formula; space group; theory; spectral extent of optical hyperbolicity [eV]; mean imaginary part of the interband dielectric function from 800 to 2500 nm
Au3Sn2Bi2; C2/m, No. 12; r²SCAN+rVV10; 0.00; 46
YPd4Al3; R-3m, No. 166; r2SCAN meta-GGA; 0.00; 43
YIrIn4; Cmcm; r2SCAN meta-GGA; 0.00; 35
SrPdAs2; Cmcm, No. 63; r2SCAN meta-GGA; 0.00; 29
Sr3Pd8In; R3m, No. 160; r2SCAN meta-GGA; 0.00; 40
La4PdIn3; P4/mmm; r2SCAN meta-GGA; 0.00; 35
CaLa2Au3; Cmmm; r2SCAN meta-GGA; 0.00; 29
YSn2; Cmcm, No. 63; r2SCAN meta-GGA; 0.00; 37
La3Ni2B2N3; I4/mmm; r2SCAN meta-GGA; 0.25; 5.2
La2Mg4IrAu; Amm2, No. 38; r2SCAN meta-GGA; 0.00; 34
Mo2Fe3Ni; P63/mmc; r2SCAN meta-GGA; 0.00; 68
YAg3In2; C2/m; r2SCAN meta-GGA; 0.00; 45